Computed values

Calculations on the (110) surface of YAgSnTe3 [P21/m] (7.6 Å film) with r2SCAN meta-GGA yield an electron affinity χ of 3.8 eV.
Calculations on a Ga dopant on a Si site (site 6 of 6) in orthorhombic Si3C4 [Imm2] (16.7% Ga-doped) with rev-vdW-DF2 yield a density of electronic states g(E) within roughly 0.4 eV on either side of the Fermi level of 0.127 states/eV per atom.
With r²SCAN+D3(BJ)-ATM, we obtain for vacancy-ordered double perovskite rubidium hexabromopalladate(1 1 0) (film 10.9 angstroms in thickness) a calculated direct band gap of 0.745 eV.
With r2SCAN meta-GGA, we obtain for monoclinic MnPtRhPd6 [Cm] (remark: not the ground state) a ρ_calc of 12.33 g/cc, a mean nearest-neighbour distance of 2.726 Å, a cell parameter a of 11.69 Å, a lattice constant b of 3.891 Å, a length of lattice vector c of 6.187 Å and a lattice parameter β (conventional cell) of 108.4 deg.
Calculations on a Zn dopant on a Co site in trigonal Mn2Fe3Co [P3m1] (1-in-6 replacement) with DFT (PBEsol) yield a density of electronic states g(E) within roughly 0.4 eV on either side of the Fermi level of 1.161 states/eV per atom, a DOS spin polarization near EF of 49.89 %, a total spin magnetic moment of the cell of 63.94 Bohr magnetons and a largest atomic spin magnetic moment of 2.411 Bohr magnetons.
With TM, we obtain for Al substituting for Si in YAu2Si2 [I4/mmm] (1 in 10) a density of electronic states g(E) within roughly 0.4 eV on either side of the Fermi level of 0.266 states/eV per atom.
With optB88-vdW, we obtain for Au3Cu2 [C2/m] a density of electronic states g(E) within roughly 0.2 eV on either side of the Fermi level of 0.287 states/eV per atom.
With r²SCAN-L, we obtain for monoclinic CoNi3Cu3 [Cm] a net magnetic moment μ of 0.5 μ_B/atom.
With r²SCAN+SOC, we obtain for a neutral In-on-Hf antisite (13-fold site) in Hf6PdIn2 [P-62m] (27-atom cell) a density of electronic states g(E) within roughly 0.4 eV on either side of the Fermi level of 0.750 states/eV per atom.
With DFT (PBEsol), we obtain for FeCr2O4 [Cmcm] a density of electronic states g(E) within roughly 0.4 eV on either side of the Fermi level of 0.451 states/eV per atom and a largest atomic spin magnetic moment of 3.343 Bohr magnetons.
Calculations on CaAgBi [Pnma] with HSE06 hybrid DFT yield a ΔHf of -0.7 eV/atom.
Calculations on a S dopant on a Se site (4-fold site) in monoclinic RbAgSe3 [C2/c] (1-in-18 replacement) with HSE06 hybrid DFT yield a calculated widest gap in the density of states around EF of 1.339 eV and a calculated energy separation between the highest filled and lowest empty states of 1.339 eV.
Calculations on a Sb dopant on a Si site in orthorhombic Sc4Ga3Si [Pmm2] (1-in-4 replacement) with TASK yield a density of electronic states g(E) within roughly 0.4 eV on either side of the Fermi level of 0.585 states/eV per atom.
With r²SCAN-L, we obtain for tetragonal Ta2Al(1 0 1) [I4/mcm] (film 13.9 angstroms in thickness) an E_vac − EF of 4.1 eV.
Calculations on tetragonal YRh2Zn2(1 0 0) [P4/mbm] (film 7.2 angstroms in thickness) with HSE12 (remark: doubtful) yield an E_vac − EF of 4.2 eV.
With HSE12s, we obtain for Se substituting for Te (next to 3 Ag and 3 Sb) in Ag4GeSb3Te8 [R-3m] (12.5% Se) a density of electronic states g(E) within roughly 0.4 eV on either side of the Fermi level of 0.221 states/eV per atom.